Computed values

We ran hybrid DFT (HSE06) on PbSn2Ca3Te6 (No. 12) ((001)-plane biaxial strain: +1%) and found that its lattice constant a is 14.47 Å, its b lattice parameter is 6.463 Å, its c is 9.000 Å, its density is 5.535 g/cm³, its nearest-neighbor distance averaged over all atoms is 3.186 Å and its shortest Te–neighbor distance in the first coordination shell is 3.158 Å.